{"compound": "dinickel silicide", "space_group": "Pnma", "system": "vacancy-mediated Zr diffusion, Ni sublattice, paired with V_Ni, lattice parameters b < a < c", "method": "r²SCAN", "Bader charge of Zr (in the lowest state) [e]": 1.58, "magnetic moment of Zr (in the lowest state) [μB]": 0, "relaxation volume (in the lowest state) [Å³]": 8.6, "shortest Zr-Ni distance (in the lowest state) [Å]": 2.61, "shortest Zr-Si distance (in the lowest state) [Å]": 2.62}
{"compound": "tantalum nitride", "space_group": "P-62m", "system": "Zr dopant on a Ta site (ZrTa), lowest-energy inequivalent site", "method": "r²SCAN", "Bader charge of Zr [e]": 1.97, "magnetic moment of Zr [μB]": 0, "relaxation volume [Å³]": 3.0, "shortest Zr-N distance [Å]": 2.22}
{"compound": "clean monoclinic ZrO2(-111) surface", "system": "surface Zr atom (bonded to 6 O, and to Cl of the adsorbate; 1.4 Å below the adsorbate-free surface's top heavy atom) beside intact adsorbed SiH2Cl2, at a coverage of 0.75/nm²", "method": "r²SCAN on r²SCAN+rVV10 geometries", "remark": "at best metastable, as a reacted form is lower", "Bader charge of Zr (ground state) [e]": 2.63, "Bader charge of Zr (with the core hole, counting its charge) [e]": 2.66}
{"compound": "zirconium silicate", "space_group": "I41/amd", "system": "P dopant on a Si site adjacent to the O vacancy (PSi–VO), charge +1, atom: Zr with 7 O at 2.06 to 2.27 Å, 2.2 Å from the defect", "method": "r²SCAN", "Bader charge of Zr (ground state) [e]": 2.70, "change in the Bader charge of Zr (from the perfect crystal) [e]": -0.05}
{"compound": "tantalum disilicide", "space_group": "P6222", "system": "Zr dopant on a Ta site (ZrTa)", "method": "r²SCAN", "Bader charge of Zr [e]": 1.32, "magnetic moment of Zr [μB]": 0, "relaxation volume [Å³]": 5.6, "shortest Zr-Si distance [Å]": 2.64, "shortest Zr-Ta distance [Å]": 3.24}
{"compound": "wurtzite AlN", "space_group": "P63mc", "system": "Be on Al's site next to Zr on Al's site, charge 0, atom: Zr with 5 N at 2.01 to 2.75 Å, part of the defect", "method": "r²SCAN", "Bader charge of Zr (ground state) [e]": 2.27}
{"compound": "Ni2Al3", "space_group": "P-3m1", "system": "Zr migration by the vacancy mechanism, on Al's site, paired with a vacancy of Al", "method": "r²SCAN", "Bader charge of Zr (at the transition state) [e]": 1.47, "magnetic moment of Zr (at the transition state) [μB]": 0, "relaxation volume (at the transition state) [Å³]": 7.1, "shortest Zr-Ni distance (at the transition state) [Å]": 2.46, "shortest Zr-Al distance (at the transition state) [Å]": 2.85}
{"compound": "PtAl2", "space_group": "Fm-3m", "system": "Zr migration by the vacancy mechanism, on Al's site, paired with a vacancy of Al", "method": "r²SCAN", "Bader charge of Zr (at the transition state) [e]": 1.74, "magnetic moment of Zr (at the transition state) [μB]": 0, "relaxation volume (at the transition state) [Å³]": 4.7, "shortest Zr-Pt distance (at the transition state) [Å]": 2.61, "shortest Zr-Al distance (at the transition state) [Å]": 3.04}
{"compound": "H-terminated Ge(100)-(2×1) (one H per dimer atom)", "system": "Zr atom (in C9H17N2Zr; bonded to 2 N and 5 C, and to Ge of the surface) of the adsorbed product of the step Ge-H* + ZrCp(NMe2)3 → Ge-Zr(C5H5)(NMe2)2* + HNMe2, at a coverage of 0.78/nm²", "method": "r²SCAN on r²SCAN+rVV10 geometries", "remark": "the product may have lower forms", "Bader charge of Zr (ground state) [e]": 2.12, "Bader charge of Zr (with the core hole, counting its charge) [e]": 1.89, "adsorbate's gain of Bader electrons with the core hole (which overstates the charge transfer)": 0.45}